M06-SX run on Cu2AgInTiSe4 [P-42m] finished: hole mass (harmonic mean over directions) = 1.008 m_e
LDA run on AgBiF4 [#109] (remark: doubtful) finished: hole mass (harmonic mean over directions) = 3.576 m_e
PBEsol run on Ca4Mg3CoS8 [#42] (remark: doubtful) finished: hole mass (harmonic mean over directions) = 2.535 m_e, energy of mixing from CaMgS2 and CaCoS2 in the Pmmn structure = 51.42 meV/atom
r2SCAN+rVV10 run on TlPbBr3 [#63] finished: hole mass (harmonic mean over directions) = 0.780 m_e
BLYP run on TaNbO5 [#26] finished: hole mass (harmonic mean over directions) = 5.046 m_e, energy of mixing from Ta2O5 and Nb2O5 in the Pbam structure = 1.619 meV/atom
r2SCAN run on Cd3Zn2S3Te2 [#8] (remark: doubtful) finished: hole mass (harmonic mean over directions) = 0.311 m_e
LAK run on SnSSe [#186], free-standing 2D crystal, 4L finished: hole mass (harmonic mean over directions) = 0.450 m_e
HSE06 run on CsRbAs3 [#69] finished: hole mass (harmonic mean over directions) = 0.556 m_e
r2SCAN+D4 run on CaZnAsCl [#166], free-standing 2D crystal, 1L nanosheet finished: hole mass (harmonic mean over directions) = 0.231 m_e
r2SCAN run on RbK3In4Sb4H4 [#160] (remark: doubtful) finished: hole mass (harmonic mean over directions) = 0.213 m_e
PBEsol run on RbHgBr3 [#12] finished: hole mass (harmonic mean over directions) = 0.945 m_e, shear modulus (Hill average) = 4.31 GPa, Young's modulus (Hill average) = 11.23 GPa, Poisson's ratio (Hill average) = 0.304, longitudinal speed of sound in a polycrystal = 1.778 km/s
r2SCAN run on HgGa4P4Se [#160] finished: hole mass (harmonic mean over directions) = 0.317 m_e
r2SCAN run on Sr4As2ClBr [P2/m] finished: hole mass (harmonic mean over directions) = 0.716 m_e, shear modulus (Hill average) = 19.23 GPa, Young's modulus (Hill average) = 47.76 GPa, Poisson's ratio (Hill average) = 0.242, longitudinal speed of sound in a polycrystal = 3.779 km/s, transverse speed of sound in a polycrystal = 2.206 km/s
BEEF-vdW run on In2Al2PSb3 [#8] (remark: doubtful: the gap is so narrow that the bands may be inverted) finished: hole mass (harmonic mean over directions) = 0.110 m_e
rVV10 run on Mn3PtS8 [R-3m], sheet, 1 layer (remark: doubtful: the gap is so narrow that the bands may be inverted) finished: hole mass (harmonic mean over directions) = 0.310 m_e
PBEsol run on Cu2InAlTe4 [#121] finished: hole mass (harmonic mean over directions) = 0.121 m_e, shear modulus (Hill average) = 23.01 GPa, Young's modulus (Hill average) = 60.52 GPa, elastic constant C11 = 73.19 GPa, elastic constant C12 = 44.95 GPa